r2SCAN+rVV10 predicts that the antipolar Pbca phase of Hf₀.₅Zr₀.₅O₂ with 3.12% Te substitution on the cation sublattice (stress-free, one quasi-random Zr16Hf15TeO64 cell) has an effective coordination number of Te of 4.7, an average first-shell bond length of Te of 2.087 Å, an effective coordination number of Hf of 6.9, an average first-shell bond length of Hf of 2.137 Å, an effective coordination number of Zr of 6.8 and an average first-shell bond length of Zr of 2.149 Å.